Relaxed structures from a DFT study of the aqueous equilibrium [WO2(OH)2(H2O)2] + C7H6O3 ⇌ [WO(C7H4O3)(OH)2(H2O)] + 2 H2O; ligand, in any protonation state: salicylate

They can include metastable forms and fragments. Learned potentials proposed many of the starting structures.

A dissolved species (7 C, 8 H, 7 O and 1 W atoms, singlet), relaxed in B3LYP-D4 in a continuum of water:
23
pbc="F F F"
W 0.04 1.315 -2.275
O 0.46 -0.393 -1.403
C 0.262 -1.046 -0.261
C 0.85 -2.317 -0.121
C 0.681 -3.044 1.05
C -0.077 -2.529 2.117
C -0.662 -1.279 1.993
C -0.508 -0.518 0.811
C -1.139 0.788 0.688
O -1.051 1.526 -0.312
O -1.849 1.19 1.725
H 1.439 -2.709 -0.952
H 1.146 -4.029 1.14
H -0.203 -3.106 3.035
H -1.253 -0.868 2.812
O 1.758 1.946 -0.767
O 1.244 1.249 -3.525
O -1.433 0.838 -3.065
O -0.186 3.224 -2.207
H -2.232 2.071 1.546
H 2.007 1.322 -0.066
H 1.598 2.793 -0.321
H -0.893 3.576 -1.643

A dissolved species (7 C, 8 H, 7 O and 1 W atoms, singlet), relaxed in B3LYP-D4 in a continuum of water:
23
pbc="F F F"
W -1.756 -0.812 1.401
O -0.323 0.465 1.158
C 0.416 0.934 0.138
C 1.575 1.666 0.441
C 2.36 2.178 -0.588
C 2.004 1.972 -1.929
C 0.853 1.251 -2.228
C 0.042 0.72 -1.208
C -1.187 -0.025 -1.569
O -1.881 -0.574 -0.59
O -1.575 -0.136 -2.73
H 1.84 1.819 1.489
H 3.263 2.744 -0.343
H 2.624 2.373 -2.733
H 0.559 1.084 -3.266
O -0.021 -2.276 0.714
O -1.105 -1.243 3.131
O -3.032 0.214 1.905
O -2.761 -2.394 1.106
H 0.888 -1.947 0.817
H -0.026 -3.162 1.114
H -0.281 -1.742 3.256
H -2.476 -3.108 0.512

A dissolved species (7 C, 6 H, 6 O and 1 W atoms, singlet), relaxed in B3LYP-D4 in a continuum of water:
20
pbc="F F F"
W 2.054 -1.468 -1.336
O 0.191 -1.408 -0.792
C -0.703 -0.6 -0.212
C -2.048 -1.001 -0.217
C -3.016 -0.199 0.378
C -2.669 1.016 0.993
C -1.342 1.419 1.009
C -0.341 0.623 0.409
C 1.052 1.034 0.428
O 1.979 0.389 -0.106
O 1.325 2.158 1.054
H -2.308 -1.947 -0.696
H -4.06 -0.523 0.364
H -3.437 1.638 1.456
H -1.058 2.358 1.483
O 2.06 -3.152 -1.75
O 3.771 -1.458 -0.496
O 2.177 -0.616 -2.836
H 4.092 -0.613 -0.138
H 2.282 2.349 1.006

A dissolved species (7 C, 10 H, 8 O and 1 W atoms, singlet), relaxed in B3LYP-D4 in a continuum of water:
26
pbc="F F F"
W 1.201 -2.345 1.521
O -0.774 0.867 0.727
C -0.839 1.13 -0.616
C -1.608 2.21 -1.068
C -1.664 2.518 -2.425
C -0.941 1.757 -3.352
C -0.168 0.692 -2.901
C -0.108 0.347 -1.537
C 0.744 -0.818 -1.158
O 1.691 -1.184 -1.845
O 0.375 -1.448 -0.06
H -2.157 2.808 -0.336
H -2.273 3.362 -2.758
H -0.981 1.995 -4.417
H 0.402 0.089 -3.609
O 1.503 -2.391 3.417
O 2.809 -2.504 0.902
O 0.505 -3.918 1.326
O 1.616 -0.054 1.834
O -0.88 -1.549 2.211
H -1.268 1.542 1.223
H 2.164 -1.804 3.817
H 0.858 0.491 1.529
H 1.826 0.248 2.732
H -0.934 -1.298 3.148
H -1.099 -0.742 1.697

A dissolved species with 12 outer waters (7 C, 32 H, 19 O and 1 W atoms, singlet), relaxed in B3LYP-D4 in a continuum of water:
59
pbc="F F F"
W 0.32 -0.853 -1.095
O 0.808 -2.308 0.147
C 0.389 -2.88 1.268
C 1.105 -3.994 1.747
C 0.725 -4.62 2.929
C -0.375 -4.154 3.67
C -1.086 -3.055 3.212
C -0.724 -2.405 2.012
C -1.472 -1.242 1.547
O -1.24 -0.665 0.46
O -2.423 -0.793 2.321
H 1.961 -4.346 1.169
H 1.294 -5.483 3.283
H -0.666 -4.65 4.598
H -1.939 -2.679 3.777
O 1.307 0.392 0.618
O 1.854 -0.825 -1.929
O -0.722 -1.794 -2.121
O -0.314 0.902 -1.539
H -2.759 0.109 1.983
H 1.815 -0.156 1.265
H 1.972 1.047 0.249
H -1.288 1.114 -1.417
O -2.97 1.599 1.506
H -3.578 2.15 2.023
H -2.055 1.962 1.656
O 0.117 3.586 -0.751
H 0.163 2.692 -1.151
H -0.045 3.375 0.193
O -3.877 -0.379 -2.836
H -3.577 0.363 -2.255
H -4.797 -0.17 -3.057
O -0.224 1.41 -4.33
H -0.927 0.785 -4.619
H -0.175 1.268 -3.363
O -2.301 4.194 -1.895
H -1.419 4.096 -1.454
H -2.773 4.862 -1.375
O 3.064 2.114 -0.372
H 3.156 2.912 0.169
H 3.965 1.701 -0.394
O -0.379 2.327 1.731
H 0.187 1.572 1.439
H -0.036 2.593 2.597
O -2.86 1.596 -1.261
H -3.02 1.6 -0.29
H -2.799 2.549 -1.522
O 4.069 -1.582 -0.299
H 3.322 -1.363 -0.895
H 3.689 -1.501 0.601
O 5.431 0.769 -0.53
H 5.02 -0.13 -0.429
H 6.013 0.868 0.238
O -2.238 -0.407 -5.037
H -2.761 -0.102 -5.794
H -2.865 -0.393 -4.271
O 2.918 -1.105 2.247
H 3.463 -0.621 2.887
H 2.553 -1.859 2.737

A dissolved species with 12 outer waters (7 C, 32 H, 19 O and 1 W atoms, singlet), relaxed in B3LYP-D4 in a continuum of water:
59
pbc="F F F"
W 0.408 -1.309 -0.967
O 0.95 -2.698 0.311
C 1.057 -2.831 1.632
C 1.918 -3.824 2.133
C 2.048 -4.014 3.505
C 1.317 -3.231 4.414
C 0.453 -2.257 3.932
C 0.314 -2.037 2.546
C -0.607 -1.023 2.043
O -0.633 -0.675 0.838
O -1.437 -0.473 2.88
H 2.478 -4.434 1.422
H 2.728 -4.785 3.875
H 1.425 -3.387 5.489
H -0.124 -1.642 4.623
O 2.08 -0.231 0.23
O 1.624 -1.643 -2.184
O -1.034 -2.104 -1.578
O -0.011 0.48 -1.463
H -2.084 0.161 2.37
H 2.779 0.028 -0.419
H 1.81 0.621 0.663
H -0.47 1.129 -0.855
O -1.336 3.379 -2.471
H -1.274 3.162 -1.515
H -0.449 3.14 -2.808
O 1.315 2.328 -2.911
H 1.643 2.031 -3.773
H 0.913 1.534 -2.478
O -5.283 2.036 2.561
H -5.436 1.755 3.477
H -5.26 3.005 2.605
O -1.045 2.38 0.108
H -1.753 2 0.677
H -0.231 2.427 0.661
O -3.064 1.211 -2.987
H -2.432 1.955 -2.859
H -2.561 0.508 -3.459
O -2.985 1.002 1.499
H -3.819 1.367 1.885
H -3.226 0.472 0.69
O -3.43 -0.397 -0.777
H -3.326 0.24 -1.528
H -2.694 -1.024 -0.9
O 2.628 3.585 -0.843
H 2.238 3.159 -1.644
H 3.581 3.425 -0.911
O 1.46 2.226 1.187
H 1.948 2.768 0.51
H 1.783 2.517 2.053
O -1.732 -0.987 -4.086
H -2.34 -1.571 -4.564
H -1.52 -1.467 -3.256
O 3.696 0.323 -1.93
H 3.128 -0.373 -2.317
H 3.3 1.15 -2.251
O 3.859 -3.148 -1.215
H 3.609 -3.296 -0.29
H 3.106 -2.64 -1.579

A dissolved species with 12 outer waters (7 C, 32 H, 19 O and 1 W atoms, singlet), relaxed in B3LYP-D4 in a continuum of water:
59
pbc="F F F"
W -1.816 -0.111 0.714
O -0.72 1.548 0.735
C -0.004 2.202 -0.191
C 0.961 3.127 0.246
C 1.755 3.799 -0.68
C 1.603 3.565 -2.055
C 0.643 2.658 -2.49
C -0.175 1.968 -1.576
C -1.203 1.033 -2.081
O -2.035 0.499 -1.231
O -1.298 0.769 -3.293
H 1.078 3.294 1.318
H 2.505 4.51 -0.326
H 2.228 4.092 -2.778
H 0.504 2.472 -3.556
O 0.111 -0.835 -0.214
O -1.032 -0.655 2.33
O -3.27 0.577 1.352
O -2.457 -1.74 0.137
H 0.993 -0.456 0.016
H 0.27 -1.774 -0.5
H -0.05 -0.906 2.418
H -2.182 -2.377 -0.644
O 2.531 0.192 0.516
H 3.352 -0.13 0.112
H 2.548 1.158 0.408
O -1.792 -3.277 -1.738
H -1.907 -2.748 -2.57
H -0.822 -3.368 -1.593
O -1.116 0.855 4.692
H -1.145 1.736 4.251
H -1.234 0.24 3.937
O 1.471 0.026 5.122
H 2.065 0.789 5.193
H 0.562 0.412 5.031
O -2.286 -1.734 -3.919
H -1.983 -0.82 -3.705
H -1.796 -1.98 -4.718
O 0.855 -3.274 -1.019
H 1.265 -3.508 -0.151
H 1.555 -2.857 -1.58
O 1.743 -3.719 1.543
H 2.65 -4.031 1.677
H 1.697 -2.857 2.018
O 1.043 -0.406 -4.377
H 1.58 0.285 -4.793
H 0.258 0.066 -4.025
O 1.481 -1.186 2.685
H 1.961 -0.617 2.045
H 1.605 -0.776 3.58
O -1.265 3.105 3.059
H -1.081 2.591 2.245
H -0.534 3.74 3.115
O -5.805 -0.642 0.849
H -6.471 -0.015 1.167
H -4.951 -0.203 1.037
O 2.58 -1.829 -2.58
H 2.018 -1.295 -3.194
H 2.96 -1.18 -1.968

A dissolved species with 12 outer waters (7 C, 32 H, 19 O and 1 W atoms, singlet), relaxed in B3LYP-D4 in a continuum of water:
59
pbc="F F F"
W -0.069 0.888 0.132
O 1.548 1.943 -0.11
C 2.42 2.188 -1.096
C 3.66 2.755 -0.759
C 4.594 3.027 -1.754
C 4.307 2.745 -3.099
C 3.077 2.192 -3.434
C 2.115 1.905 -2.447
C 0.806 1.341 -2.844
O -0.044 1.017 -1.907
O 0.501 1.184 -4.036
H 3.87 2.967 0.291
H 5.558 3.464 -1.48
H 5.044 2.958 -3.876
H 2.836 1.971 -4.475
O 1.445 -0.787 -0.335
O 0.358 0.5 1.912
O -1.19 2.181 0.432
O -1.256 -0.506 -0.189
H 2.335 -0.633 0.081
H 1.146 -1.66 0.018
H 0.979 -0.239 2.241
H -1.411 -1.108 -1.034
O 0.668 -3.105 0.966
H -0.283 -3.12 1.207
H 0.898 -4.008 0.701
O -4.325 -2.503 -1.481
H -4.963 -2.038 -2.043
H -4.441 -2.111 -0.581
O 3.704 -0.399 1.097
H 3.259 -0.773 1.888
H 4.448 -0.993 0.918
O -0.746 4.414 -1.361
H -0.58 5.198 -0.817
H -0.911 3.7 -0.715
O -1.738 -1.972 -2.153
H -1.721 -1.434 -2.986
H -2.691 -2.188 -1.987
O -3.556 0.898 1.913
H -2.93 1.334 1.307
H -2.982 0.555 2.632
O -1.891 -2.321 1.754
H -2.858 -2.408 1.632
H -1.658 -1.627 1.094
O -4.527 -1.555 1.084
H -4.23 -0.64 1.32
H -5.388 -1.67 1.514
O -1.679 -0.429 -4.397
H -1.513 -0.928 -5.211
H -0.899 0.174 -4.297
O -1.651 -0.351 3.692
H -0.972 0.148 3.192
H -1.782 -1.147 3.121
O 0.367 -1.62 5.173
H -0.407 -1.139 4.795
H 0.672 -1.07 5.91
O 1.806 -1.435 2.848
H 1.471 -2.177 2.293
H 1.396 -1.552 3.742
